Relaxed structures from a DFT study of the reaction O-Al(iBu)2* + NH3 → O-Al(iBu)(NH2)* + isobutane (co-reactant's ligand exchange; following O-H* + Al(iBu)3 → O-Al(iBu)2* + isobutane; the grafted Al is bonded to one O and one OH of the surface) on α-cristobalite SiO2(101) with 4.9 single silanols per nm²

They can include metastable forms, forms that only their symmetry keeps from distorting, and reference structures, such as a clean host or a free molecule. Many lattices were held, and may come from another functional. Learned potentials proposed many of the starting structures, and made any amorphous part.

A slab (1 Al, 4 C, 26 H, 1 N, 64 O and 32 Si atoms), relaxed in r2SCAN+rVV10 with the first 40 atoms held:
128
Lattice="12.8567 0 0 -2.0524 12.6918 0 0 0 27.5" pbc="T T F"
H 7.08 2.814 6
H 3.353 5.987 6
H -0.375 9.16 6
H 8.755 12.333 6
H 1.73 0.184 6.474
H 10.859 3.357 6.474
H 7.132 6.53 6.474
H 3.405 9.703 6.474
O 5.86 1.102 7.332
O 2.133 4.275 7.332
O 11.262 7.448 7.332
O 7.535 10.621 7.332
Si 6.589 2.542 7.355
Si 2.862 5.715 7.355
Si -0.866 8.888 7.355
Si 8.264 12.061 7.355
Si 2.254 0.295 7.843
O 9.267 0.518 7.773
Si 11.383 3.467 7.843
O 5.539 3.691 7.773
Si 7.656 6.64 7.843
O 1.812 6.864 7.773
Si 3.929 9.813 7.843
O 10.941 10.037 7.773
O 0 2.816 7.898
O 9.129 5.989 7.898
O 5.402 9.162 7.898
O 1.675 12.335 7.898
Si 5.232 0.017 8.345
O 2.383 1.84 8.29
Si 1.505 3.19 8.345
O 11.512 5.013 8.29
Si 10.634 6.363 8.345
O 7.785 8.186 8.29
Si 6.907 9.536 8.345
O 4.058 11.358 8.29
O 7.806 2.577 8.414
O 4.078 5.75 8.414
O 0.351 8.923 8.414
O 9.481 12.096 8.414
Si 9.107 1.719 8.856
O 10.407 2.676 8.867
Si 5.378 4.893 8.857
O 6.681 5.849 8.864
Si 1.651 8.063 8.85
O 2.953 9.021 8.865
Si 10.782 11.237 8.854
O -0.776 12.196 8.864
O 5.231 0.682 9.816
O 1.511 3.835 9.821
O 10.646 7.004 9.825
O 6.932 10.19 9.819
O 1.463 7.452 10.333
O 10.592 10.648 10.347
O 8.928 1.147 10.364
O 5.192 4.343 10.365
Si 4.507 0.474 11.243
O 5.449 8.525 11.206
Si 6.247 9.931 11.246
O 1.663 11.758 11.206
O 0.022 2.213 11.258
Si 0.83 3.621 11.265
O 9.172 5.36 11.251
Si 9.963 6.777 11.263
O 3.544 1.712 11.59
O -0.178 4.849 11.574
O 8.945 7.992 11.583
O 5.212 11.138 11.57
Si 9.386 1.372 11.905
Si 5.633 4.564 11.911
Si 1.914 7.733 11.863
Si 11.062 10.881 11.884
O 2.043 9.311 12.135
O 10.849 0.782 12.212
O 7.104 3.958 12.184
O 3.383 7.129 12.162
O -0.332 10.274 12.161
O -1.694 12.456 12.217
O 9.461 2.936 12.284
O 5.759 6.134 12.288
O 5.707 0.475 12.354
Si 12.414 1.15 12.4
O 1.978 3.657 12.398
Si 8.655 4.33 12.399
O 11.113 6.807 12.402
Si 4.928 7.513 12.373
O 7.388 9.97 12.391
Si 1.222 10.691 12.368
Si 4.969 12.304 12.646
Si -0.404 5.959 12.735
Si 8.722 9.111 12.737
O 8.308 0.559 12.831
Si 3.296 2.792 12.794
O 0.852 6.975 12.824
O 9.986 10.112 12.828
O 4.576 3.794 12.855
O 5.18 8.269 13.805
O 1.594 11.319 13.776
O -0.151 1.796 13.864
O 8.91 5.015 13.857
O 4.542 11.525 14.083
H 0.777 1.77 14.155
O 2.953 2.086 14.189
H 9.825 4.982 14.175
O -0.739 5.231 14.155
H 6.082 8.188 14.153
O 8.36 8.386 14.152
H 4.934 10.643 14.215
H -0.296 4.397 14.347
H 8.752 7.521 14.323
H 3.654 1.514 14.694
H 2.521 8.618 14.742
Al 2.782 11.588 15.006
H 5.611 1.219 15.382
H 0.379 9.706 15.447
N 4.767 0.67 15.519
H 0.319 7.949 15.649
C 2.323 8.779 15.812
C 0.81 8.863 15.995
H 2.394 6.642 16.228
C 3.009 10.091 16.25
H 3.954 7.466 16.393
H 4.088 9.904 16.378
H 4.507 0.824 16.489
C 2.877 7.569 16.557
H 0.565 8.992 17.057
H 2.664 10.346 17.264
H 2.708 7.673 17.636

A slab (1 Al, 4 C, 26 H, 1 N, 64 O and 32 Si atoms), relaxed in r2SCAN+rVV10 with the first 40 atoms held:
128
Lattice="12.8567 0 0 -2.0524 12.6918 0 0 0 27.5" pbc="T T F"
H 7.08 2.814 6
H 3.353 5.987 6
H -0.375 9.16 6
H 8.755 12.333 6
H 1.73 0.184 6.474
H 10.859 3.357 6.474
H 7.132 6.53 6.474
H 3.405 9.703 6.474
O 5.86 1.102 7.332
O 2.133 4.275 7.332
O 11.262 7.448 7.332
O 7.535 10.621 7.332
Si 6.589 2.542 7.355
Si 2.862 5.715 7.355
Si -0.866 8.888 7.355
Si 8.264 12.061 7.355
Si 2.254 0.295 7.843
O 9.267 0.518 7.773
Si 11.383 3.467 7.843
O 5.539 3.691 7.773
Si 7.656 6.64 7.843
O 1.812 6.864 7.773
Si 3.929 9.813 7.843
O 10.941 10.037 7.773
O 0 2.816 7.898
O 9.129 5.989 7.898
O 5.402 9.162 7.898
O 1.675 12.335 7.898
Si 5.232 0.017 8.345
O 2.383 1.84 8.29
Si 1.505 3.19 8.345
O 11.512 5.013 8.29
Si 10.634 6.363 8.345
O 7.785 8.186 8.29
Si 6.907 9.536 8.345
O 4.058 11.358 8.29
O 7.806 2.577 8.414
O 4.078 5.75 8.414
O 0.351 8.923 8.414
O 9.481 12.096 8.414
Si 1.651 8.064 8.85
Si 9.107 1.719 8.857
O 10.407 2.676 8.867
Si 5.378 4.894 8.859
O 6.682 5.848 8.864
O 2.953 9.021 8.864
Si 10.783 11.236 8.857
O -0.776 12.198 8.863
O 5.219 0.671 9.822
O 1.507 3.845 9.814
O 10.64 7.001 9.826
O 6.943 10.194 9.814
O 1.461 7.458 10.333
O 8.924 1.145 10.364
O 5.19 4.355 10.373
O 10.614 10.651 10.355
O 0.015 2.22 11.247
Si 0.813 3.633 11.25
O 5.444 8.526 11.183
Si 6.244 9.931 11.232
Si 4.506 0.481 11.259
O 9.155 5.366 11.257
Si 9.951 6.78 11.263
O 1.65 11.773 11.262
O 5.205 11.137 11.542
O 3.555 1.731 11.602
O -0.205 4.855 11.55
O 8.938 8.001 11.576
Si 9.375 1.37 11.908
Si 5.621 4.581 11.921
Si 1.902 7.737 11.867
Si 11.062 10.894 11.899
O 10.843 0.794 12.216
O 7.088 3.971 12.206
O 3.375 7.142 12.165
O 2.026 9.314 12.15
O -0.337 10.298 12.223
O -1.702 12.471 12.222
O 9.436 2.934 12.285
O 5.75 6.152 12.301
O 5.717 0.471 12.36
Si 12.407 1.166 12.399
O 1.962 3.686 12.378
Si 8.642 4.335 12.407
O 11.098 6.811 12.404
Si 4.92 7.532 12.363
O 7.375 9.973 12.385
Si 1.223 10.699 12.423
Si 4.973 12.281 12.642
Si -0.42 5.955 12.724
Si 8.713 9.119 12.732
O 8.307 0.541 12.833
Si 3.272 2.821 12.79
O 0.839 6.967 12.815
O 9.971 10.125 12.826
O 4.557 3.818 12.865
O 5.176 8.323 13.779
O 1.628 11.289 13.84
O -0.153 1.827 13.855
O 8.91 5.015 13.865
H 0.776 1.805 14.145
O -0.752 5.211 14.135
H 6.077 8.242 14.131
O 8.347 8.392 14.145
H 4.859 10.532 14.109
O 4.552 11.458 14.059
O 2.899 2.125 14.183
H 9.829 4.985 14.172
H -0.322 4.365 14.311
H 8.739 7.529 14.321
H 3.64 1.588 14.675
H 2.333 8.721 14.7
H 5.624 1.411 14.816
Al 2.834 11.723 15.013
N 4.923 0.856 15.298
H 1.537 7.528 15.731
C 2.275 8.335 15.722
H 3.253 7.903 15.965
H 4.983 1.125 16.275
H 0.919 9.815 16.446
C 2.919 10.604 16.616
C 1.919 9.439 16.711
H 3.935 10.205 16.778
H 2.761 11.281 17.472
C 1.843 8.872 18.126
H 1.119 8.053 18.194
H 2.821 8.481 18.43
H 1.553 9.64 18.849

A slab (1 Al, 4 C, 26 H, 1 N, 64 O and 32 Si atoms), relaxed in r2SCAN+rVV10 with the first 40 atoms held:
128
Lattice="12.8567 0 0 -2.0524 12.6918 0 0 0 27.5" pbc="T T F"
H 7.08 2.814 6
H 3.353 5.987 6
H -0.375 9.16 6
H 8.755 12.333 6
H 1.73 0.184 6.474
H 10.859 3.357 6.474
H 7.132 6.53 6.474
H 3.405 9.703 6.474
O 5.86 1.102 7.332
O 2.133 4.275 7.332
O 11.262 7.448 7.332
O 7.535 10.621 7.332
Si 6.589 2.542 7.355
Si 2.862 5.715 7.355
Si -0.866 8.888 7.355
Si 8.264 12.061 7.355
Si 2.254 0.294 7.843
O 9.266 0.518 7.774
Si 11.383 3.467 7.843
O 5.539 3.691 7.774
Si 7.656 6.64 7.843
O 1.812 6.864 7.774
Si 3.929 9.813 7.843
O 10.942 10.037 7.774
O 0 2.816 7.898
O 9.129 5.989 7.898
O 5.402 9.162 7.898
O 1.675 12.335 7.898
Si 5.232 0.017 8.345
O 2.383 1.84 8.29
Si 1.505 3.19 8.345
O 11.512 5.013 8.29
Si 10.634 6.363 8.345
O 7.785 8.186 8.29
Si 6.907 9.536 8.345
O 4.058 11.358 8.29
O 7.806 2.577 8.414
O 4.078 5.75 8.414
O 0.351 8.923 8.414
O 9.48 12.096 8.414
Si 9.107 1.719 8.856
O 10.407 2.676 8.868
Si 5.378 4.893 8.857
O 6.681 5.85 8.865
Si 1.652 8.064 8.85
O 2.954 9.021 8.866
Si 10.782 11.237 8.854
O -0.776 12.196 8.865
O 5.233 0.684 9.815
O 1.511 3.836 9.822
O 10.643 7.003 9.827
O 6.933 10.191 9.819
O 1.466 7.453 10.333
O 10.594 10.646 10.345
O 8.93 1.139 10.361
O 5.193 4.341 10.365
Si 4.507 0.478 11.242
O 5.449 8.53 11.212
Si 6.247 9.935 11.247
O 1.663 11.763 11.203
O 0.015 2.225 11.264
Si 0.829 3.629 11.266
O 9.164 5.371 11.261
Si 9.961 6.784 11.267
O 3.544 1.715 11.591
O -0.173 4.862 11.575
O 8.95 8.005 11.588
O 5.213 11.144 11.568
Si 9.388 1.371 11.901
Si 5.634 4.563 11.91
Si 1.918 7.74 11.863
Si 11.066 10.887 11.88
O 2.049 9.318 12.13
O 10.85 0.779 12.214
O 7.104 3.955 12.186
O 3.385 7.133 12.168
O -0.329 10.278 12.162
O -1.686 12.464 12.201
O 9.465 2.937 12.266
O 5.761 6.134 12.283
O 5.707 0.478 12.354
Si 12.414 1.152 12.4
O 1.977 3.661 12.399
Si 8.654 4.327 12.4
O 11.111 6.812 12.406
Si 4.932 7.513 12.376
O 7.387 9.979 12.392
Si 1.225 10.696 12.365
Si 4.971 12.309 12.645
Si -0.401 5.971 12.737
Si 8.725 9.126 12.739
O 8.308 0.565 12.831
Si 3.295 2.796 12.794
O 0.853 6.989 12.825
O 9.989 10.127 12.828
O 4.576 3.798 12.856
O 5.188 8.26 13.811
O 1.597 11.325 13.772
O -0.149 1.782 13.87
O 8.911 4.989 13.867
O 4.545 11.53 14.083
H 0.782 1.764 14.154
O 2.95 2.093 14.19
H 9.828 4.962 14.178
O -0.733 5.249 14.161
H 6.091 8.18 14.155
O 8.362 8.413 14.159
H 4.941 10.651 14.219
H -0.251 4.444 14.382
H 8.804 7.584 14.375
H 3.65 1.522 14.693
H 2.537 8.621 14.738
Al 2.784 11.595 15.003
H 5.611 1.228 15.378
H 0.381 9.704 15.415
N 4.771 0.676 15.521
H 0.325 7.946 15.615
C 2.323 8.784 15.805
C 0.808 8.862 15.968
H 2.392 6.648 16.23
C 3 10.097 16.249
H 3.949 7.471 16.405
H 4.077 9.913 16.395
H 4.515 0.829 16.492
C 2.872 7.576 16.56
H 0.548 8.989 17.026
H 2.637 10.353 17.257
H 2.693 7.685 17.636

A slab (1 Al, 4 C, 26 H, 1 N, 64 O and 32 Si atoms), relaxed in r2SCAN+rVV10 with the first 40 atoms held:
128
Lattice="12.8567 0 0 -2.0524 12.6918 0 0 0 27.5" pbc="T T F"
H 7.08 2.814 6
H 3.353 5.987 6
H -0.375 9.16 6
H 8.755 12.333 6
H 1.73 0.184 6.474
H 10.859 3.357 6.474
H 7.132 6.53 6.474
H 3.405 9.703 6.474
O 5.86 1.102 7.332
O 2.133 4.275 7.332
O 11.262 7.448 7.332
O 7.535 10.621 7.332
Si 6.589 2.542 7.355
Si 2.862 5.715 7.355
Si -0.866 8.888 7.355
Si 8.264 12.061 7.355
Si 2.254 0.295 7.843
O 9.267 0.518 7.773
Si 11.383 3.467 7.843
O 5.539 3.691 7.773
Si 7.656 6.64 7.843
O 1.812 6.864 7.773
Si 3.929 9.813 7.843
O 10.941 10.037 7.773
O 0 2.816 7.898
O 9.129 5.989 7.898
O 5.402 9.162 7.898
O 1.675 12.335 7.898
Si 5.232 0.017 8.345
O 2.383 1.84 8.29
Si 1.505 3.19 8.345
O 11.512 5.013 8.29
Si 10.634 6.363 8.345
O 7.785 8.186 8.29
Si 6.907 9.536 8.345
O 4.058 11.358 8.29
O 7.806 2.577 8.414
O 4.078 5.75 8.414
O 0.351 8.923 8.414
O 9.481 12.096 8.414
Si 9.101 1.72 8.848
Si 5.38 4.894 8.847
Si 1.652 8.065 8.85
O 10.411 2.668 8.868
O 6.683 5.849 8.865
O 2.954 9.021 8.867
Si 10.773 11.238 8.851
O -0.774 12.187 8.87
O 5.234 0.64 9.841
O 1.559 3.787 9.845
O 10.695 6.98 9.836
O 6.958 10.183 9.819
O 8.85 1.16 10.34
O 5.193 4.316 10.339
O 1.475 7.468 10.342
O 10.511 10.674 10.342
O 9.311 5.213 11.201
O 5.553 8.451 11.186
Si 4.639 0.37 11.324
O 0.169 2.067 11.275
Si 0.949 3.49 11.306
Si 10.055 6.649 11.275
Si 6.32 9.876 11.263
O 1.79 11.65 11.275
O 9.005 7.813 11.649
O 5.284 11.045 11.648
O -0.103 4.676 11.652
Si 9.413 1.279 11.849
O 3.636 1.56 11.754
O 10.887 0.625 11.906
Si 5.725 4.506 11.855
Si 1.996 7.669 11.862
O -0.315 10.141 11.913
Si 11.065 10.778 11.856
O 7.194 3.855 12.031
O 3.474 7.06 12.08
O 5.879 6.069 12.248
Si 12.394 1.01 12.331
O 9.575 2.826 12.321
Si 8.731 4.207 12.337
Si 5.022 7.433 12.334
O 2.075 9.226 12.263
Si 1.189 10.582 12.334
O 5.837 0.345 12.407
O 2.086 3.514 12.449
O 11.21 6.636 12.415
O 7.498 9.859 12.372
O -1.681 12.318 12.361
O 8.419 0.489 12.839
O 4.688 3.771 12.828
Si -0.284 5.841 12.758
O 0.975 6.848 12.823
Si 8.787 8.97 12.763
O 10.083 9.938 12.837
Si 5.095 12.177 12.797
Si 3.453 2.727 12.877
O 12.482 1.623 13.84
O 8.881 4.945 13.791
O 5.204 8.146 13.791
O 1.221 11.192 13.803
H 12.29 2.56 13.964
H 6.107 8.164 14.14
O -0.513 5.14 14.223
O 8.436 8.269 14.193
H 9.711 4.797 14.259
H 8.678 7.337 14.274
H 4.798 10.528 14.259
O 4.926 11.484 14.25
O 3.399 2.222 14.391
H 2.77 1.561 14.78
H 0.247 5.134 14.812
H 2.514 9.048 14.803
H 1.038 0.498 14.931
H -0.078 9.013 15.06
Al 0.823 11.564 15.404
N 1.79 0.282 15.577
H 2.489 7.46 15.574
C 2.541 8.536 15.77
H -0.059 7.52 15.985
C 0.045 8.606 16.077
H 3.512 8.743 16.227
H 1.507 0.6 16.496
H -0.787 8.969 16.689
C 1.398 9.002 16.666
C 1.469 10.523 16.916
H 2.49 10.807 17.202
H 1.5 8.488 17.633
H 0.836 10.785 17.776
